Computed values

cubic CaO3Ti (Pm-3m), at 1.5 GPa | DFT-PBEsol | lowest optical phonon frequency at Γ (imaginary shown as negative) -130.5 1/cm
AlAsIn2P2 (P3m1) | DFT-PBEsol | computed minimum vertical band gap 0.390 eV
MgS2Se2Zn3 (P3m1), -2.25% uniaxial strain along [0001], other dimensions held | DFT-PBE | lowest optical phonon frequency at Γ (imaginary shown as negative) 42.98 1/cm
TiNb (Pmmn) | PET-MAD-S 1.6 (machine-learned potential) | average volume per atom 17.8 Å^3/atom
Ge3Pt5Si2Ti5 (R3m), +1.2% biaxial strain in the (0001) plane | DFT-PBEsol | average volume per atom 17.3 Å^3/atom
GeSiW (I4mm), +2.25% biaxial strain in the (100) plane, other dimensions held | PBE+SOC | computed band gap Eg 0.00 eV
C4Ge2Si5Ta (P3m1) | DFT-PBEsol | average volume per atom 13.4 Å^3/atom
Al5As4P (Cm) | DFT-r2SCAN | average nearest-neighbor distance at the 4-coordinate Al site 2.440 Å
CdZnSSe (P3m1) | rSCAN | average volume per atom 24.0 Å^3/atom
GeO6SrTi2 (P4mm) | DFT-PBE | computed minimum vertical band gap 2.449 eV
Nb2S5 (I4/mmm) | GFN1-xTB (tight binding) | θD from the mean sound velocity 234.6 K
wurtzite CuCl (P63mc), +1% biaxial strain in the (0001) plane | DFT-PBE | strain along the (0001) plane normal -0.993 %